RuH(PF3)2* ⟶ RuH(PF3)* + PF3* on Ru/Si-terminated RuSi(110) with the CsCl structure and an Si areal density of 12.3 per nm², surface cell area 0.97 nm² | RPBE//rev-vdW-DF2 (remark: this method puts whole depositions too far uphill; the surface itself rearranges) | reaction energy for separately adsorbed reactants and products: 0.46 eV
clean Ru(0001), C atom (bonded to 3 H and C; one of 2 alike) of intact adsorbed HNEt2, 0.99 nm⁻² coverage | r2SCAN ΔSCF on r2SCAN+rVV10 geometries (remark: not checked against measurements) | core-level C 1s binding-energy shift (relative to C bonded to 3 H and C in gaseous HNEt2, after adding the adsorbate-free surface's work function): -0.78 eV | initial-state part of the C 1s shift (relative to C bonded to 3 H and C in gaseous HNEt2, after adding the adsorbate-free surface's work function): 1.66 eV | final-state (screening) part of the C 1s shift (relative to C bonded to 3 H and C in gaseous HNEt2, after adding the adsorbate-free surface's work function): -2.44 eV
clean GaAs(110) surface, C atom (bonded to 2 H, C and Ga; C-C 1.53 Å, C-Ga 1.99 Å; one of 2 alike) of intact adsorbed GaEt3, 0.74 nm⁻² coverage | PBEsol ΔSCF on r2SCAN+rVV10 geometries (remark: its lab check passed, but had no case like this; at best metastable, as a reacted form is lower) | BE(C 1s) relative to E_vac of the surface prior to adsorption (single-line experimental calibration): 288.35 eV
otherwise H-passivated (110) surface of Si, band of the Si-H stretch of SiH bonded to Ge and two Si (one mode per cell) at the reacting site after the step SiH3CH3(g) → SiH2CH3* + H* (at two bonded surface atoms (bare Ge and bare Ge)), cell area 1.3 nm² | r2SCAN+rVV10 (remark: the product may have lower forms) | harmonic wavenumber: 2147 cm⁻¹ | ν_anh (Morse estimate): 2067 cm⁻¹ | harmonic freq. (deuterated, H → D): 1544 cm⁻¹
amorphous Al2O3 on an amorphous InGaZn4O7 substrate, O atom (bonded to 1 H at 0.98 Å and 2 Al at 1.80 to 1.86 Å; bonded to the added H; 3.1 Å into the amorphous Al2O3 from the interface) at an O vacancy with added H (charge +3; 3.7 Å into the amorphous Al2O3 from the interface) in a stack | HSE06 ΔSCF (remark: atoms' shifts narrowly missed their lab check; one small model of the interface; includes a wider rearrangement of the stack; atoms move off their sites; the passivant doesn't stay bonded at the defect; a lower structure may be missing) | O 1s XPS peak shift toward higher binding energy from the average position inside the amorphous Al2O3 before the defect is introduced: 2.77 eV
4H-SiC (P63mc), Ag on Si's site, 4H polytype, charge +1, spin 1, on the hexagonal site of Si, about C1 symmetry, nucleus: C with 3 Si at 1.85 to 1.89 Å and 1 Ag at 2.12 Å, 3.51 Å from the atom with the most spin | r2SCAN on HSE06 geometries | Voronoi spin population of the atom: 0.261 electrons
non-crystalline In-Zn oxide of metal composition In:Zn = 1:5, O atom (bonded to 2 In and 2 Zn; 3.26 Å from the defect) at interstitial H (charge -1; as a hydroxyl; nearest metals Zn at 2.4 Å, Zn at 2.6 Å, Zn at 2.7 Å, Zn at 2.9 Å and Zn at 3.0 Å) | LAK on r2SCAN geometries (remark: such values missed their lab check; a learned potential made the glass; it may ionize in a larger cell; metals trap two of the electrons, and in HSE06 such forms are almost never as stable as charge +1) | ¹⁷O quadrupolar coupling constant C_Q: 2.43 MHz
C1 W1 (P-6m2, no. 187), Ir_W defect | r2SCAN meta-GGA | partial charge on iridium from Bader analysis: 0.27 e | Ir magnetic moment: 0 Bohr magnetons | Ω_rel: -0.8 Å3 | shortest Ir-C interatomic distance: 2.21 Å | shortest Ir-W interatomic distance: 2.84 Å